Formula & Space group & Case & Theory & net μ$_{spin}$ per cell [Bohr magnetons] & Largest on-site spin moment [Bohr magnetons] \\
\hline
orthorhombic ordered Hf$_{0.5}$Ti$_{0.5}$SiO$_4$ & C222, #21 & neutral vacant Hf site, cell size N$_{atoms}$ = 48 & r2SCAN meta-GGA & 4 & 1.002 \\